DFT results

Compound, Symmetry, System, Functional, Result, observed
zinc blende InAs, -, -, HSEsol, formation energy -0.34 eV per atom, "formation enthalpy -58.6 kJ/mol, or -0.304 eV/atom (298 K)"
B6 Cl1 K3 O10, "R3m, No. 160", r2SCAN-optimized structure, hybrid DFT (HSE06), calculated least direct gap 6.93 eV, -